DFT results

The reaction GaCl(g) → GaCl* (adsorption of a growth species) on clean (110) GaP (computational cell spanning 1.25 nm^2) was studied in r2SCAN+rVV10, where its shortest bond from the adsorbed Ga to the surface's P equals 2.51 Å, its shortest bond from the adsorbed Ga to the surface's Ga equals 2.68 Å and its shortest bond from the adsorbed Cl to the surface's Ga equals 2.42 Å.